Calculated properties

| Compound | Symmetry | Theory | Magnetic moment [μB/atom] |
|---|---|---|---|
| CdIn3SnP5 | C2221 | r²SCAN+rVV10 | 0.00 |